First-principles data

r2SCAN+rVV10 predicts that Pd_5 on TiN(111) whose next N layer is fully replaced by NH (lowest-energy isomer identified, without surface reaction) (remark: this method missed its lab check; this method wrongly makes the bulk metal magnetic; an idealized termination) has an energy per atom relative to the bulk metal of 1.91 eV.